DFT results

At the DFT-r2SCAN level, MnNiSi (space group P21/m) shows a PDOS(EF) of manganese 3d orbitals per eV per atom of Mn of 0.33, a PDOS(EF) of nickel 3d orbitals per eV per atom of Ni of 0.19 and a PDOS(EF) of silicon 3p orbitals per eV per atom of Si of 0.15.